First-principles data

compound	symmetry	case	method	remark	result
orthorhombic CaCdCu4O6	Pmm2, orthorhombic	-	MACE-MPA-0 (machine-learned potential)	-	formation energy -1.16 eV/atom
cubic perovskite BaMoO3	Pm-3m	-0.5% uniaxial strain along [001]	LAK	-	calculated band gap 0.00 eV
La4Mg3Ga	R-3m	at 3 GPa	r²SCAN+SOC	-	density of states within about 0.2 eV of the Fermi level 0.945 states/eV per atom
LaGaSe2	Pmc21	-	LDA	-	electron effective mass 0.47 m_e
ScAgF4	P4/mmm	-	r2SCAN	-	volume 12.6 Å³/atom
cubic RuNiAl2	Fm-3m, cubic	-	PBEsol	-	resistivity at 300 K 7.1 μΩ cm
MgY3N	Pm-3m	-3% biaxial strain in the (001) plane	HSE06	without LO-TO splitting	highest zone-center phonon 368 cm-1
tetragonal BaYO2Cl	P4mm, tetragonal	-	LDA	-	calculated smallest direct gap 3.632 eV
hexagonal BaCdBO3F	P-6, hexagonal	on the lattice of BaZnBO3F	r2SCAN	-	calculated band gap 3.38 eV
trigonal TeP2O6F2	P-3, trigonal	-	HSE06+D3	-	calculated band gap 5.13 eV
tetragonal RuPt	P4/mmm, tetragonal	+3.6% shear strain between [100] and [001]	optB88-vdW	-	density of states within about 0.2 eV of the Fermi level 1.465 states/eV per atom; mean Fermi velocity 4.476 10⁵ m/s; energy relative to the unstrained cell 11.66 meV/atom; shear stress 6.812 GPa
tetragonal Ni5PTe2	I4/mmm, tetragonal	on the lattice of Ni5AsTe2	r2SCAN	-	density of states within about 0.2 eV of the Fermi level 0.639 states/eV per atom